DFT results

At the r²SCAN+U level, the (11-26) surface plane of NiSn(BO3)2 (space group R-3) shows a surface energy of 1.29 J/m².
According to r²SCAN+U, the (10-1) surface plane of nickel pyrovanadate (space group P2_1/c) has a surface energy of 0.75 J/m².